Q: What does r2SCAN meta-GGA give for SrRhGa (100) (P4/nmm, No. 129) (4.4 Å thin film)?
A: The calculated energy gap is 0.0 eV.

Q: What does HSE06 hybrid DFT give for TiHf8 (P6/mmm, No. 191)?
A: The calculated energy gap is 0.0 eV.

Task: estimate the PBEsol+DMFT result for Co2Cu5Al (Pmm2, No. 25).
Answer: calculated energy gap 0.0 eV

Task: estimate the HSEsol result for WGeSi (Fmm2, No. 42).
Answer: calculated energy gap 0.0 eV

Task: estimate the HSE06+D3 result for a sheet of GaBNP (C2/m, No. 12) (5-layer slab).
Answer: calculated energy gap 2.1 eV

Task: estimate the r2SCAN meta-GGA result for Mn4FeNi5 (C2/m, No. 12).
Answer: calculated energy gap 0.0 eV

Task: estimate the HSE06 hybrid DFT result for Zr2AlN (R-3m, No. 166).
Answer: calculated energy gap 0.0 eV

Q: What does HSE06 hybrid DFT give for Zr3Ti3Ge2Si (10-10) (P-62m, No. 189) (18.2 Å thin film)?
A: The calculated energy gap is 0.0 eV.